Simulation summary

| Compound | Case | Functional | Remark | Result |
|---|---|---|---|---|
| CH₂C(C)NCCHN adsorbed on the Co/Si-terminated CoSi₂(110) surface | - | rev-vdW-DF2 | - | shortest bond from adsorbate C to surface Si 1.85 Å; shortest bond from adsorbate C to surface Co 1.92 Å; shortest bond from adsorbate N to surface Si 1.75 Å; shortest bond from adsorbate N to surface Co 1.91 Å; longest C-C bond length within the adsorbate 1.49 Å; longest C-N bond length within the adsorbate 1.42 Å |
| CH2OH adsorbed on Si-terminated HfSi(210) (axes b < c < a) | - | rev-vdW-DF2 | - | shortest bond from adsorbate C to surface Si 1.97 Å; shortest bond from adsorbate O to surface Hf 2.23 Å; C-H bond length within the adsorbate 1.10 Å; C-O bond length within the adsorbate 1.48 Å; O-H bond length within the adsorbate 0.97 Å |
| CH₃ adsorbed on Si-terminated NbSi₂(101̄2) with 13.7 × 10¹⁴ atoms/cm² of predeposited Si | supercell area of 1.53 nm² | rev-vdW-DF2 | the surface itself rearranges; the layer rearranges into a higher form than its reference, and a lower one may exist; the layer has a lower arrangement that the search missed | shortest bond from adsorbate C to surface Si 1.90 Å; C-H bond length within the adsorbate 1.10 Å |
| CH3 adsorbed on Si-terminated tetragonal MoSi2(112) precovered with 16.9 F per nm² | 1.24 nm² cell | rev-vdW-DF2 | the surface itself rearranges; the layer rearranges into a higher form than its reference, and a lower one may exist; the layer has a lower arrangement that the search missed; may include a further rebuilding of the surface | shortest bond from adsorbate C to surface Si 1.88 Å; longest C-H bond length within the adsorbate 1.10 Å |
| CHCHCHCC on Si-precovered (19.1 nm⁻²) Ni-terminated δ-Ni₂Si(100), b<a<c | supercell area of 1.05 nm² | rev-vdW-DF2 | the surface itself rearranges; the layer rearranges into a lower form than its reference; an adsorbed state may be short-lived | shortest bond from adsorbate C to surface Si 1.85 Å; longest C-C bond length within the adsorbate 1.57 Å; longest C-H bond length within the adsorbate 1.10 Å |
| CH₃CCHC(CH₂)O on the Ni/Si-terminated NiSi(010) surface (b < a < c setting) | - | rev-vdW-DF2 | - | shortest bond from adsorbate C to surface Si 1.88 Å; shortest bond from adsorbate O to surface Si 1.71 Å; shortest bond from adsorbate C to surface Ni 2.12 Å; longest C-C bond length within the adsorbate 1.51 Å; C-O bond length within the adsorbate 1.33 Å |